With HSE03, we obtain for In2GaAlO6 [R3] (+3% biaxial strain in the (10-10) plane) a calculated minimum direct band gap of 3.329 eV. Calculations on CoAg intermetallic [No. 221] with PBE yield a formation energy per atom of 0.55 eV per atom. Calculations on an atomically thin sheet of tungsten ditelluride (in-plane ε_xx = ε_yy = +0.5%) with PET-OMAD-S (machine-learned potential) (remark: without LO-TO splitting) yield a highest-frequency Γ mode without LO–TO splitting of 243 cm^-1. With LDA, we obtain for Zr3Ge3N8 [C2] (-0.5% biaxial strain in the (100) plane) a m_e* of 0.66 m_0.